## Sb3Sc4Se in #25
PBEsol results
B0: 74 GPa

## MgZnCdS3 in P1
r2SCAN results
orientationally averaged effective hole mass (harmonic average): 0.505 m_0
shear modulus (VRH average): 23.22 GPa
aggregate Young's modulus Y (VRH): 62.28 GPa
νH: 0.341
aggregate compressional wave velocity VP: 5.115 km s⁻¹

## MgHgS2 in R3m
N12 results
single-crystal elastic constant C13: 38.22 GPa
single-crystal elastic constant C33: 89.97 GPa
single-crystal elastic constant C44: 15.78 GPa
νH: 0.354
aggregate compressional wave velocity VP: 4.021 km s⁻¹
polycrystalline shear wave velocity: 1.910 km s⁻¹

## Ag2CdGeSe2Te2 in #5, uniaxial strain ∥ [010]: -0.5%
PET-MAD-S 1.6 (machine-learned potential) results
mean atomic volume: 29.2 Å^3/atom

## AgB2LiS4 in #82
HSE06 results
remark: without LO-TO splitting
ω_max(Γ): 691 cm-1

## AlNi2In in P63/mmc
PBEsol results
resistivity ρ at 300 K: 5.9 μΩ·cm

## Ba2AuP in R-3m
HSE06 results
calculated lowest direct bandgap: 1.300 eV

## CsK2RbSb2Zn in #160
PET-OMat-S (machine-learned potential) results
remark: without LO-TO splitting
ω_max(Γ): 270 cm-1

## ordered Cd0.25Zn0.75Se in #160
PBEsol results
E_f: -0.63 eV atom⁻¹

## HfRu2Sb2Zr in #115, uniaxial strain ∥ [110]: +1.2%
r2SCAN results
strain averaged over the two transverse directions: -0.386 %

## AuBr3Rb4 in #65
r2SCAN results
E_f: -1.63 eV atom⁻¹

## Al4Co in #166
EAM (force field) results
remark: without LO-TO splitting
ω_max(Γ): 291 cm-1